Simulation summary

formula  symmetry  functional  remark  highest phonon wavenumber at q = 0 (without LO–TO splitting) [cm^-1]
W₃Ta  #166  DFT-PBE  without LO-TO splitting  210
Na5Cl3Br2  C2/m  MACE-MPA-0+D3(BJ) (machine-learned potential)  without LO-TO splitting  187
ordered Hg₀.₄Zn₀.₆S₀.₈Se₀.₂  #44  Stillinger-Weber (force field)  without LO-TO splitting  447
CoAg  P63/mmc  PET-OMat-S (machine-learned potential)  without LO-TO splitting  216
InAg₂N₂I  #119  PET-OMAD-S (machine-learned potential)  without LO-TO splitting  474
WPBr  #160  PET-OMAD-S+D3(BJ) (machine-learned potential)  without LO-TO splitting  398
Pd₃Pt₂  #71  MACE-MPA-0 (machine-learned potential)  without LO-TO splitting  184
InGaSe2  Pm  SevenNet-l3i5+D3(BJ) (machine-learned potential)  without LO-TO splitting  261
GeBiSbTe₄  #160  rVV10  without LO-TO splitting  162
InTi₂N₃  #164  DFT-PBEsol  without LO-TO splitting  582
V₂CO  #166  DFT (LDA)  without LO-TO splitting  796
NbOBrI  #5  MACE-MPA-0+D3(BJ) (machine-learned potential)  without LO-TO splitting  477
TaTiSi₂  #166  PET-OMat-S (machine-learned potential)  without LO-TO splitting  376
Pd2GeSi  Pmn21  MACE-MPA-0 (machine-learned potential)  without LO-TO splitting  308
MoTiN  #109  DFT-PBEsol  without LO-TO splitting  638
Fe₃Mn  #65  MEAM (force field)  without LO-TO splitting  272